At the r2SCAN+rVV10 level, ZnCrP2S6 in P21 shows a net moment of 0.00 μB/atom.
According to DFT-HSE06, CuPb$_{4}$Cs$_{3}$F$_{12}$ in I-42m has a net moment of 0.00 μB/atom.
At the r2SCAN+rVV10 level, ZrHfSe$_{4}$ in C2/c shows a net moment of 0.00 μB/atom.
According to DFT-r2SCAN, Zn$_{2}$MgO$_{3}$ in Cmc2$_{1}$ has a net moment of 0.00 μB/atom.
At the r2SCAN+rVV10 level, HfAlCoTe$_{3}$ in P-3m1 shows a net moment of 0.00 μB/atom.
At the DFT-r2SCAN level, PtZn in I41/amd shows a net moment of 0.00 μB/atom.
According to r2SCAN+D4, Y$_{4}$As$_{2}$S$_{3}$ in P2/m has a net moment of 0.00 μB/atom.
According to DFT-r2SCAN, SnTi$_{2}$O$_{5}$ in Pbam has a net moment of 0.00 μB/atom.
At the DFT-r2SCAN level, InCuSi$_{2}$P$_{4}$ in I-4 shows a net moment of 0.00 μB/atom.
According to DFT-r2SCAN, FeCoAlSi in F-43m has a net moment of 0.00 μB/atom.
According to r2SCAN+rVV10, SrNaGeSe in P-42m has a net moment of 0.00 μB/atom.
According to r2SCAN+rVV10, NaAlGeTe4 in I-4 has a net moment of 0.00 μB/atom.
At the DFT-r2SCAN level, SnRh$_{3}$Sc$_{4}$ in R-3m shows a net moment of 0.00 μB/atom.
At the r2SCAN+U level, Mo$_{4}$Li$_{3}$O$_{8}$ in P2 shows a net moment of 0.00 μB/atom.
At the r2SCAN+rVV10 level, CaO3 in P-421m shows a net moment of 0.00 μB/atom.
At the DFT-r2SCAN level, Mg63Zn8GeN48 in P3 shows a net moment of 0.00 μB/atom.
According to DFT-r2SCAN, SrCa2GeS4 in P3m1 has a net moment of 0.00 μB/atom.
According to DFT-r2SCAN, GaCo$_{3}$Lu$_{2}$ in P6$_{3}$/mmc has a net moment of 0.64 μB/atom.
According to DFT-r2SCAN, GaMo$_{3}$Si$_{5}$ in Fmm2 has a net moment of 0.00 μB/atom.
At the DFT-r2SCAN level, Ni$_{7}$Ta$_{3}$Te$_{2}$ in P-4m2 shows a net moment of 0.00 μB/atom.
At the DFT-r2SCAN level, TcYSi$_{3}$ in I4mm shows a net moment of 0.00 μB/atom.
According to PBE0, CaBiMgO$_{6}$As in Pnma has a net moment of 0.00 μB/atom.
At the DFT-PBEsol level, Ca3TeO6 in R-3 shows a net moment of 0.00 μB/atom.
At the DFT-HSE06 level, Bi$_{2}$BaO$_{6}$ in Pnma shows a net moment of 0.00 μB/atom.
At the r2SCAN+rVV10 level, NaLiTlMgSbSe4 in P63mc shows a net moment of 0.00 μB/atom.
According to r2SCAN+rVV10, inverse perovskite rubidium auride oxide has a net moment of 0.00 μB/atom.
According to DFT-r2SCAN, V$_{8}$BaO$_{21}$ in P-1 has a net moment of 0.00 μB/atom.
According to DFT-r2SCAN, VMn$_{4}$N$_{5}$ in I-4 has a net moment of 0.00 μB/atom.
At the DFT-r2SCAN level, Ti$_{4}$ErGd$_{3}$O$_{14}$ in R-3m (remark: 4f moments left out; the magnetic order is undecided) shows a net moment of 0.32 μB/atom.
According to DFT-r2SCAN, W$_{3}$TaN$_{6}$ in P-31m has a net moment of 0.00 μB/atom.
At the DFT-r2SCAN level, γ-tristrontium tungstate shows a net moment of 0.00 μB/atom.
At the DFT-HSE06 level, YLa$_{3}$O$_{6}$ in Ia-3 shows a net moment of 0.00 μB/atom.